Crystal, Space group, Case, Method, Remark, Result
monoclinic InGaZnO4, No. 10, "missing Ga atom adjacent to an interstitial H atom, compositionally ordered alloy", r²SCAN, -, metastable (-/2-) CTL above the VBM 0.71 eV
A-type La2O3, -, Ge atom occupying a La lattice site adjacent to a Hf atom occupying a La lattice site, HSE06, the host may rearrange around Ge_La–Hf_La(0), metastable (+/0) CTL above the VBM 2.57 eV; metastable donor ionization energy (+/0) 2.73 eV; metastable acceptor ionization energy (0/-) 4.47 eV; metastable (0/-) CTL below the CBM 0.83 eV
wurtzite GaN, P63mc, Sc on Ga's site next to interstitial Ga, r²SCAN, the host may rearrange around Sc_Ga–Ga_i(0); the host may rearrange around Sc_Ga–Ga_i(-1), metastable acceptor ionization energy (0/-) 2.24 eV
corundum (Al2O3), -, C atom occupying an Al lattice site adjacent to a Zr atom occupying an Al lattice site, HSE06, C_Al–Zr_Al(0) has rearranged away from the named sites, metastable (+/0) CTL above the VBM 4.07 eV; metastable donor ionization energy (+/0) 4.03 eV; metastable acceptor ionization energy (0/-) 6.18 eV; metastable (0/-) CTL below the CBM 1.93 eV